DFT results

We ran PBEsol on the AlBN2(11-20) surface (P3m1, no. 156) (film 10.0 angstroms in thickness) and found that its valence band maximum below the vacuum level is 5.06 eV.
When a nanosheet of MnP2SnSe5S is calculated with LDA, the valence band maximum below the vacuum level is 4.93 eV.